Calculations on a (010) slab of orthorhombic RbKC2 in Pnma (11.4 Å thin film) with DFT-LDA (remark: doubtful: it includes the strain energy of another functional's geometry) yield a γ_surf of 0.3 J m⁻². With GGA-PBEsol, we obtain for a (110) slab of cubic Sc2RuCo in Fm-3m (11.0 Å thin film) a γ_surf of 2.1 J m⁻². With HSE, we obtain for a (10-10) slab of hexagonal Zr3PtCu2Al3 in P-62m (17.0 Å thin film) (remark: doubtful: it includes the strain energy of another functional's geometry) a γ_surf of 2.2 J m⁻². With HSE, we obtain for the (100) surface of MoNi2Si2 in P4/mbm (13.4 Å film) (remark: doubtful: it includes the strain energy of another functional's geometry) a γ_surf of 2.6 J m⁻². With GGA-PBEsol, we obtain for a (101) slab of tetragonal Sc4Zn in I4/mmm (12.7 Å thin film) a γ_surf of 1.5 J m⁻². Calculations on a (11-20) slab of rhombohedral In5N4P in R3m (7.2 Å thin film) with HSE12 (remark: doubtful: it includes the strain energy of another functional's geometry) yield a γ_surf of 0.9 J m⁻². With r²SCAN, we obtain for a (110) slab of tetragonal Nb8Ni in I4/mmm (20.3 Å thin film) a γ_surf of 2.5 J m⁻². Calculations on a (010) slab of orthorhombic IrPTe in Pmn2_1 (9.8 Å thin film) with WC (remark: doubtful: it includes the strain energy of another functional's geometry) yield a γ_surf of 1.5 J m⁻². Calculations on a (11-20) slab of hexagonal BaGaAl in P-6m2 (17.7 Å thin film) with GGA-PBEsol yield a γ_surf of 0.9 J m⁻². Calculations on a (100) slab of tetragonal GaAl2N3 in I-4m2 (9.4 Å thin film) with r2SCAN+D3(BJ) yield a γ_surf of 2.6 J m⁻². With DFT-LDA, we obtain for the (11-20) surface of Cd2HgSSe2 in P3m1 (8.5 Å film) a γ_surf of 0.4 J m⁻². With GGA-PBEsol, we obtain for a (0001) slab of hexagonal ScTi3In3 in P6_3/m (9.4 Å thin film) a γ_surf of 1.3 J m⁻².